DFT results

With r2SCAN, we obtain for an O vacancy near the interface of amorphous HfO2 on amorphous InGa3Zn2O8 (5.8 Å into the amorphous HfO2 from interface 1, at a site bonded to 4 Hf) (remark: one site in one model; shallow levels aren't counted; a lower structure may be missing) a stable charge across the gap of amorphous InGa3Zn2O8 of 2 e. Calculations on missing O atom near the interface of amorphous Al2O3 with amorphous InGa3Zn2O8 (1.1 Å into the amorphous InGa3Zn2O8 from interface 1, at a site bonded to 2 Ga + 1 In) with r2SCAN (remark: one site in one model; shallow levels aren't counted; a lower structure may be missing) yield a stable charge across the gap of amorphous InGa3Zn2O8 of 2 e.